When moissanite-6H (SiC) (started as P63mc) is calculated with DFT (PBE) (remark: doubtful: it includes the strain energy of another functional's geometry), the energy difference ΔE with respect to the P3m1 phase is -0.29 meV per atom.
When SnCl4 [P2/c] is calculated with PBE+D3(BJ), the unit cell dimension a is 6.348 Å, the cell length b is 7.264 Å, the lattice parameter c is 6.219 Å, the crystallographic density D_x is 3.179 g cm⁻³, the mean nearest-neighbour distance is 2.414 Å and the lattice angle β of the conventional cell is 108.3 degrees.
When RuRhAl [#107] is calculated with DFT (PBE), the electronic DOS in a window of about ±0.2 eV centered on the Fermi energy is 1.383 states/eV per atom and the average Fermi velocity is 2.502 10⁵ m/s.
When ZrSnS₄ [#65] is calculated with DFT (PBE), the electronic DOS in a window of about ±0.2 eV centered on the Fermi energy is 0.122 states/eV per atom.
We ran GFN1-xTB (tight binding) on Al2PAs [Pm] and found that its volume per atom is 21 Å^3/atom.
We ran DFT (r2SCAN) on Mg₂YCAs [#99] and found that its volume per atom is 19 Å^3/atom.
We ran DFT (r2SCAN) on a sheet of V2S3Se (+2% biaxial strain in its plane) (remark: doubtful) and found that its EA is 5.6 eV.
When Ge₂TiSiN₄ [#82] is calculated with DFT (r2SCAN) (remark: doubtful), the formation energy from the elements is -0.3 eV atom⁻¹.
We ran optB88-vdW on HfTa2Ge6 [C222] (-1% biaxial strain in the (100) plane) and found that its calculated E_gap is 0.0 eV.
We ran SevenNet-l3i5 (machine-learned potential) on CdZn2O3 [C2] and found that its volume per atom is 14 Å^3/atom.
We ran HSE06@PBE on BaF₂ [#225] (on the lattice of SrF2) and found that its calculated E_gap is 9.5 eV. In the lab, unstrained BaF2 (fluorite, Fm-3m) shows a band gap of 10.59 eV (low temperature).
We ran hybrid DFT (HSE06) on an isolated sheet of BiSbI₆ (+1.6% biaxial strain in its plane) and found that its calculated direct gap E_g,dir is 3.061 eV.